DFT results

Q: What does r²SCAN+rVV10 give for the P63/mmc Ti3SiC2(0001)/P-4m2 Ga2AsP(100) [zincblende (110)] interface (remark: this method failed a lab check: work of separation)?
A: The work of separation is 3.23 J m-2.

Q: What does r²SCAN+rVV10 give for the Pm-3m FeCo(110)/P-4m2 AlInAs2(100) [zincblende (110)] interface (remark: this method failed a lab check: work of separation)?
A: The work of separation is 2.49 J m-2.